DFT results

Dilute tantalum incorporated on the tungsten sublattice in zeta-Fe2N-type W2C was studied in r2SCAN (remark: with a chemical potential of 0.0 eV for the replaced atom), where its heat of solution ΔH_sol from the pure element equals -1.17 eV.
C on O's site in RbTmO2 (space group R-3m) was studied in r2SCAN with HSE06 band edges (remark: further charges may be stable; 4f levels left out), where its (0/4+) transition level above the valence band equals 2.15 eV, its (0/4+) transition level below the conduction band equals 3.00 eV, its (-/0) acceptor level above the valence band equals 3.49 eV, its (-/0) acceptor level below the conduction band equals 1.66 eV, its (2-/-) double acceptor level above the valence band equals 4.24 eV and its (2-/-) double acceptor level below the conduction band equals 0.92 eV.
The (11-21) surface of BaAu5 (space group P6/mmm) (ending in half a plane of Au over BaAu4) was studied in r2SCAN, where its average surface stress (f_xx + f_yy)/2 (positive in tension) equals 1.6 N/m.
Ca vacancy in CaSiN2 (space group Pbca) (site 8c at 0.24 0.51 0.57) was studied in r2SCAN with HSE06 band edges, where its free-to-bound emission linewidth at room temperature (electron capture in charge state -1) equals 0.63 eV.
LiGaGe(10-11) surface (space group P63mc) (terminated by half a layer of Li over Ga) was studied in r2SCAN, where its electron work function equals 3.73 eV.
A random alloy of BaZr0.905Ti0.095O3 (space group Pm-3m) was studied in HSE06, where its theoretical band gap equals 4.38 eV.
Within r2SCAN, AgInCr4Se8(110) surface (space group F-43m) (terminated by half a layer of Se over AgInCr2Se4) is found to have an electron work function of 5.22 eV.
Within r2SCAN, Ti4Cr3Mn5(001) surface (space group Amm2) (terminated by Mn over 2 Ti) is found to have an electron work function of 4.13 eV.
Within r2SCAN+U, NbMoO4(111) surface (space group Cmmm) (terminated by 2 O over NbMo, from the bulk band edges) is found to have an E_vac − E_CBM of 4.40 eV.
Within r2SCAN, Eu2BiS4(101) surface (space group Pnma) (terminated by Bi over S and Eu) is found to have a local moment on the europium atoms nearest the surface of 6.64 μ_B.
Within r2SCAN with HSE06 band edges, holmium incorporated on the gallium sublattice in GaAl3N4 (space group Cm) is found to have a zero-phonon line for electron capture in charge state +1 of 4.53 eV, a relaxation energy for electron capture in charge state +1 of 0.55 eV, a mean phonon energy E_ph for capture of an electron by the +1 charge state of 65 meV, a Huang–Rhys factor (lower bound) for electron capture in the +1 charge state of 8.5, a classical barrier for nonradiative electron capture in the +1 charge state of 7.12 eV and a luminescence band maximum for radiative capture of an electron by the defect with charge +1 of 3.97 eV.
A neutral arsenic vacancy defect in ZnGa4As4S (space group R3m) (under As-rich growth conditions, 3a site at x = 0, y = 0, z = 0.95) was studied in r2SCAN (remark: ends as Zn on As's site beside a vacancy of Zn), where its energy of formation with atoms fixed at their unrelaxed positions equals 4.18 eV.
Within r2SCAN with HSE06 band edges, a silicon vacancy defect in BaSi6N8 (space group Imm2) (Wyckoff 4d, x = 0, y = 0.37, z = 0.48, most favourable chemical potentials for this defect) is found to have a formation energy at the VBM for charge state +4 of 5.63 eV, a formation energy at the VBM for charge state +3 of 6.17 eV, a formation energy at the VBM for charge state +2 of 6.53 eV, a formation energy at the VBM for charge state +1 of 7.35 eV, a formation energy at the VBM for charge state -1 of 9.12 eV and a formation energy at the VBM for charge state -2 of 11.04 eV.
Calcium incorporated on the aluminum sublattice paired with lanthanum incorporated on the aluminum sublattice in corundum (Al2O3) was studied in HSE06 (remark: the host may rearrange around Ca_Al–La_Al(+1)), where its (+/2+) double donor level above the valence band equals 0.39 eV, its (+/2+) double donor level below the conduction band equals 7.72 eV, its (0/+) donor level above the valence band equals 0.72 eV and its (0/+) donor level below the conduction band equals 7.38 eV.
Within r2SCAN, Fe4AlSi3(001) surface (space group P4/mmm) (terminated by AlSi over 2 Fe) is found to have an electron work function of 4.20 eV.
Hafnium incorporated on the zirconium sublattice paired with silicon incorporated on the zirconium sublattice in monoclinic ZrO2 (space group P21/c) was studied in HSE06 (remark: some electrons of Hf_Zr–Si_Zr(-2) may be the host's own; some electrons of Si_Zr(-2) may be the host's own), where its complex binding energy ((Hf_Zr-Si_Zr)²⁻ formed from Hf_Zr⁰ + Si_Zr²⁻, positive means attraction) equals 0.02 eV.
Interstitial Cd in CdBeS2 (space group Pna21) was studied in r2SCAN with HSE06 band edges, where its (+/2+) double donor level above the valence band equals 2.48 eV, its (+/2+) double donor level below the conduction band equals 1.12 eV, its (0/+) donor level above the valence band equals 2.70 eV, its (0/+) donor level below the conduction band equals 0.89 eV, its (-/0) acceptor level above the valence band equals 3.09 eV and its (-/0) acceptor level below the conduction band equals 0.51 eV.
Within r2SCAN, the (110) surface of PtIn6Ga2O8 (space group Fm-3m) (ending in half a plane of In over 2 O, from the bulk band edges) is found to have an E_vac − E_CBM of 3.73 eV.
Within r2SCAN, Ba2Ga2SiO7(100) surface (space group P21) (terminated by half a layer of Ba over O) is found to have an average surface stress (f_xx + f_yy)/2 (positive in tension) of -0.4 N/m.
Antisite zinc on the selenium sublattice in ZnBeSe2 (space group I-42d) was studied in HSE06, where its (+/2+) double donor level above the valence band equals 1.58 eV, its (+/2+) double donor level below the conduction band equals 2.03 eV, its (0/+) donor level above the valence band equals 1.90 eV, its (0/+) donor level below the conduction band equals 1.71 eV, its (-/0) acceptor level above the valence band equals 2.53 eV and its (-/0) acceptor level below the conduction band equals 1.08 eV.
The (212) surface of Ba13Bi11O36 (space group P-1) (ending in Ba4O3 (out of Ba12O10) over O) was studied in r2SCAN, where its electron work function equals 3.84 eV.
Within r2SCAN+U, SmFe3(BO3)4(01-12) surface (space group R32) (terminated by half a layer of O over FeB, half a layer of O and O) is found to have a surface energy of 1.09 J m-2.
A neutral antimony vacancy defect in Sb2S3 (space group C2/m) (Wyckoff 4i, x = 0.01, y = 0, z = 0.29, antimony-rich growth) was studied in r2SCAN+rVV10 (remark: ends as S on Sb's site beside a vacancy of S), where its energy of formation with atoms fixed at their unrelaxed positions equals 3.99 eV and its change in total magnetic moment equals 1 μ_B.
Within r2SCAN+rVV10 with HSE06 band edges, a sulfur vacancy defect in CsPrS2 (space group R-3m) (growth conditions giving the lowest defect formation energy) (remark: further charges may be stable) is found to have a formation energy at the VBM for charge state +2 of -3.56 eV and a formation energy at the VBM for charge state +1 of -1.58 eV.